Simulation summary

a-InGaZnO4 at a low density of 5.53 g/cm³, In atom (bonded to 6 O at 2.08 to 2.60 Å), no defects, quench #3 by LAK on r2SCAN geometries (remark: such values missed their lab check, which had only other elements; a learned potential made the glass) -> indium-115 quadrupolar coupling C_Q 143 MHz